DFT results

an adlayer of Al(CH3) on Al/Sc-terminated Al3Sc(111), 1.16 nm² cell by optB88-vdW//rev-vdW-DF2 (remark: not checked against measurements) → average formation energy per adsorbate at a coverage of 0.9 nm⁻², relative to bulk Al and gas-phase CH₄ and H₂ -0.04 eV, average formation energy per adsorbate at a coverage of 3.4 nm⁻², relative to bulk Al and gas-phase CH₄ and H₂ -0.04 eV, average formation energy per adsorbate at a coverage of 5.2 nm⁻², relative to bulk Al and gas-phase CH₄ and H₂ -0.02 eV, average formation energy per adsorbate at a coverage of 6.9 nm⁻², relative to bulk Al and gas-phase CH₄ and H₂ -0.01 eV, average formation energy per adsorbate at a coverage of 8.6 nm⁻², relative to bulk Al and gas-phase CH₄ and H₂ 0.13 eV, average formation energy per adsorbate at a coverage of 10.3 nm⁻², relative to bulk Al and gas-phase CH₄ and H₂ 0.28 eV
CH₃CH* → CH₃C* + H* step on the Si-terminated PtSi(011) slab (axes b < a < c) by harmonic transition-state theory on RPBE//rev-vdW-DF2 → log10 of the rate constant of the forward reaction in s⁻¹ at 200 °C -2.1, log10 of the rate constant of the forward reaction in s⁻¹ at 300 °C 0.6, log10 of the rate constant of the forward reaction in s⁻¹ at 400 °C 2.5
TiSi₂ (Fddd), C54 phase, b < a < c, uniaxial tension along [100], all other stress components relaxed by DFT (PBEsol) → true stress σ at a tensile strain of 1% 3.21 GPa, true stress σ at a tensile strain of 2.5% 7.56 GPa, true stress σ at a tensile strain of 5% 13.6 GPa, true stress σ at a tensile strain of 7.5% 18.2 GPa, true stress σ at a tensile strain of 10% 21.7 GPa, true stress σ at a tensile strain of 12.5% 23.9 GPa
α-cristobalite SiO2(101) with 4.9 single silanols per nm², O atom (in Cl2HMoOS; bonded to Mo) of the adsorbed product of the step O-MoOCl3* + H2S → O-MoOCl2(SH)* + HCl (earlier: MoOCl4 binds at O-H and loses Cl as HCl), coverage 0.61 per nm² by PBEsol ΔSCF on r2SCAN+rVV10 geometries (remark: its lab check passed, but had no case like this; the product may have lower forms) → O 1s binding energy (referenced to the vacuum level of the adsorbate-free surface, calibrated to one measured line) 537.89 eV, O 1s binding energy shift relative to the substrate peak -0.05 eV
argon–mercury neutral-atom pair in isolation, lowest electronic state found, head-on collision, vs. center-of-mass energy by scalar-relativistic PBE0 (remark: not checked against measurements) → minimum internuclear distance at a collision energy of 1 eV 2.489 Å, minimum internuclear distance at a collision energy of 3 eV 2.130 Å, minimum internuclear distance at a collision energy of 10 eV 1.752 Å, minimum internuclear distance at a collision energy of 30 eV 1.437 Å, minimum internuclear distance at a collision energy of 100 eV 1.119 Å, minimum internuclear distance at a collision energy of 300 eV 0.863 Å
CCHCHCC(C)O adsorbed on the Ir(111) surface by rev-vdW-DF2 → d_min(C–Ir), adsorbate C to surface Ir 2.00 Å, d_max(C-C) within the adsorbate 1.51 Å, carbon–hydrogen bond length in the adsorbate 1.09 Å, carbon–oxygen bond length in the adsorbate 1.22 Å
the reaction PH* → H* + P* on Al-terminated θ-CuAl2(001) by r2SCAN+rVV10//rev-vdW-DF2 (remark: not checked against measurements) → surface reaction energy ΔE, each adsorbate in its own cell -0.24 eV
Cl-terminated Si(100)-(2×1) (one Cl per dimer atom), band of the Si-Cl stretch of Cl bonded to Si (mixed with the motion of the slab's own bonds; the higher in wavenumber of 2 such; one mode per cell), slab model with a cell area of 1.2 nm² by rev-vdW-DF2 (remark: not checked against measurements) → out-of-plane IR intensity per cell 93 km/mol
gas-phase dissociative electron attachment e⁻ + SiH2(iBu) → SiH2 + iBu⁻ by ωB97M-V//ωB97X-D3(BJ) (remark: not checked against measurements) → 0 K thermochemical threshold energy 2.46 eV
clean β-Si₃N₄(0001) surface, C atom (in C2H5Zn; bonded to 2 H, C and Zn, and to Si of the surface) of reacted ZnEt2 (split into C2H5Zn (on N and Si) and C2H5 (on Si)), adsorbate coverage of 0.67 per nm² by r2SCAN ΔSCF on r2SCAN+rVV10 geometries (remark: not checked against measurements; the surface is metastable, as it has a lower form; other products may be lower) → core-level C 1s binding-energy shift (relative to C bonded to 2 H, C and Zn in gaseous ZnEt2) 0.73 eV, initial-state part of the C 1s shift (relative to C bonded to 2 H, C and Zn in gaseous ZnEt2) 2.06 eV, final-state (screening) part of the C 1s shift (relative to C bonded to 2 H, C and Zn in gaseous ZnEt2) -1.33 eV
the gas-phase dissociative electron attachment e⁻ + GaMe2(GeH3) → GaMe2⁻ + GeH3 by ωB97M-V//ωB97X-D3(BJ) (remark: not checked against measurements) → 0 K thermochemical threshold energy 1.87 eV
HfF₄(-111) surface, ligand transfer F* + Hhfac → hfac* + HF, which hands hfac to a top Hf atom (originally bonded to 6 F), in-plane supercell area: 1.78 nm2 by r2SCAN+rVV10 → interatomic O-Hf distance in the activated complex (bond made by the reaction) 2.10 Å, interatomic H-F distance in the activated complex (bond made by the reaction) 1.12 Å, H-O separation at the saddle point (bond broken in the reaction) 1.22 Å, F-Hf separation at the saddle point (bond broken in the reaction) 2.19 Å, lower bound on the magnitude of the transition-state imaginary frequency 238 cm-1
amorphous-phase InGaZnO₄, O atom (bonded to 2 In and 2 Ga; 3.19 Å from the defect) at interstitial H (charge +1; as a hydroxyl; nearest metals In at 2.3 Å, Ga at 2.4 Å, In at 2.5 Å, Ga at 2.6 Å and Ga at 2.9 Å) by r2SCAN meta-GGA (remark: such values missed their lab check; a learned potential made the glass) → C_Q (e²qQ/h) of ¹⁷O -1.37 MHz, η (EFG) 0.59
reaction CH3C* → CH2C* + H* on Si-terminated ZrSi2(021) (axes c < a < b) by rev-vdW-DF2 → breaking C-H bond distance at the TS 1.46 Å, absolute value of the transition-state imaginary frequency, frozen slab 923 cm-1, transition-state net Bader charge of the adsorbate -1.52 e, zero-point energy correction to the forward activation energy -0.14 eV
gas-phase reaction SiF3N(CH3)2 → CH3NCH2 + SiHF3 by r2SCAN+rVV10//PBE0-D3(BJ) (remark: the same calculation in ωB97M-V missed its lab check on main-group barriers) → single-step activation enthalpy at 298 K 312.9 kJ/mol
bare TiN(100), reaction HBpin → B(pin)* + H* (HBpin = pinacolborane), 1.16 nm² cell by RPBE//r2SCAN+rVV10 (remark: not checked against measurements) → final-state energy with products adsorbed, relative to reactants at infinite separation 0.68 eV
gas-phase reaction BMe2(OSiMe3) → BMe2 + OSiMe3 by a collision-limit estimate on PBE0-D3(BJ) (remark: not checked against measurements) → log10 of the upper limit to the high-pressure-limit rate constant (s⁻¹) at 200 °C -46.6, log10 of the upper limit to the high-pressure-limit rate constant (s⁻¹) at 300 °C -35.0, log10 of the upper limit to the high-pressure-limit rate constant (s⁻¹) at 400 °C -26.8
subsurface interstitial H under the Ru/Si-terminated CsCl-type RuSi(110) surface, 1.4 H atoms/nm², lowest-energy site within 2.15 Å below the surface by rev-vdW-DF2 → perpendicular height of hydrogen measured from the outermost atoms of the clean surface -0.49 Å, d_min(H–Ru) 1.84 Å, d_min(H–Si) 1.96 Å, net Bader charge of H -0.27 e
decomposition of adsorbed Mo(NH₂)Br₂ to adsorbed MoBr₂ and NH₂ over the Mo/N-terminated (001) surface of β-Mo₂N by RPBE//rev-vdW-DF2 (remark: this method puts whole depositions too far uphill) → surface reaction energy ΔE, each adsorbate in its own cell -0.14 eV
gaseous SiMe3(Me-amd), name: (N,N'-dimethylacetamidinato)trimethylsilane by ωB97X-D3(BJ) → zero-point vibrational energy (ZPVE) 6.661 eV
chromium–tungsten neutral-atom pair in isolation, lowest-energy state found, with respect to the isolated atoms by scalar-relativistic LDA (remark: not checked against measurements; lacks spin-orbit coupling, which matters here) → pair potential V(r) at r = 1 Å 116.2 eV, pair potential V(r) at r = 1.1 Å 64.98 eV, pair potential V(r) at r = 1.2 Å 34.45 eV, pair potential V(r) at r = 1.3 Å 16.25 eV, pair potential V(r) at r = 1.4 Å 5.679 eV, pair potential V(r) at r = 1.5 Å -0.186 eV
bcc W(100) with a flat, clean surface, 161 Å² surface cell by r2SCAN meta-GGA (remark: the bare face reconstructs in this cell) → Δd12 -7.0 %
breakdown of Mo(CH₂CHCH₂)(CO)₂ already adsorbed on molybdenum (321) into Mo(CH₂CHCH₂)(CO)* and CO* by rev-vdW-DF2 (remark: this method missed its lab check; the saddle has no imaginary mode on a rigid slab) → ETS − EIS, with the adsorbed reactant as initial state 0.52 eV
gas-phase dissociation TeEtCl → TeCl + C2H5 by CCSD(T)//ωB97X-D3(BJ) (remark: not checked against measurements) → bond dissociation energy at 0 K 2.19 eV
4H-SiC, P(Si)–V(Si) complex, 4H polytype, charge -2, spin 1/2, on the hexagonal site of Si and the quasi-cubic site of Si, about C1 symmetry, nucleus: Si with 4 C at 1.83 to 1.91 Å, 1.83 Å from the atom with the most spin, the lower in isotropic coupling's size of 2 such by PBEsol on HSE06 geometries (remark: the isotropic part lacks core polarization) → ²⁹Si Fermi contact term 20.1 MHz, A_dip(²⁹Si) (A∥ = A_iso + 2A_dip) 0.28 MHz
a-In–Ga–Zn–O with cation ratio In:Ga:Zn = 10:1:1, O atom (bonded to 3 In and 1 Zn; 3.27 Å from the defect) at interstitial H (charge -1; as a hydroxyl; nearest metals Zn at 2.3 Å, Ga at 2.4 Å, In at 2.6 Å, In at 2.6 Å and In at 2.9 Å) by LAK on r2SCAN geometries (remark: such values missed their lab check; a learned potential made the glass; it may ionize in a larger cell; metals trap two of the electrons, and in HSE06 such forms are almost never as stable as charge +1; includes a lasting rearrangement of the glass) → C_Q (e²qQ/h) of ¹⁷O 1.59 MHz
gas-phase dissociation BMeCl → BMe + Cl by B2GP-PLYP-D3(BJ)//ωB97X-D3(BJ) (remark: not checked against measurements) → bond dissociation energy at 0 K 4.12 eV
Sb(OEt)3 adsorbed on hydroxylated α-Al2O3(0001), with 15.3 bridging OH per nm², not dissociated, surface concentration 0.73E14 cm-2 by RPBE-D3//r2SCAN+rVV10 (remark: not checked against measurements) → adsorption energy E_ads (negative = exothermic) -1.28 eV
tmeda adsorbed on Al/Ni-terminated NiAl(110), tmeda: tetramethylethylenediamine by rev-vdW-DF2 (remark: this method missed its lab check) → E_ads (negative if bound) -1.45 eV, formation energy relative to CH₄(g), NH₃(g) and H₂(g) 4.30 eV
a-Ga-Zn-O (cation ratio Ga:Zn = 1:5), Zn atom (bonded to 3 O; 3.78 Å from the defect) at interstitial H (charge +1; as a hydroxyl; nearest metals Zn at 2.4 Å, Zn at 2.6 Å, Zn at 2.6 Å, Zn at 3.0 Å and Ga at 3.0 Å) by HSE06 on r2SCAN geometries (remark: such values missed their lab check; a learned potential made the glass) → ⁶⁷Zn quadrupolar coupling constant C_Q 47.5 MHz
hexagonal La₂O₃ (P-3m1), Niᵢ by G0W0 from r2SCAN + r2SCAN relaxation energies (remark: a lower state may be missing; less sure for a partly filled d or f shell; r2SCAN misplaces the host's 4f levels; the host's gap may be too narrow; not converged with the cell's size; not checked against measurements) → donor level (+/0) above Ev 3.09 eV, transition level (0/2-) above Ev 4.98 eV
cesium–tantalum neutral-atom pair in isolation, spin-polarized (unrestricted), lowest state found by scalar-relativistic r2SCAN (remark: spin-contaminated, so the true ground state's may differ) → net number of unpaired electrons at 0.6 Å 0.00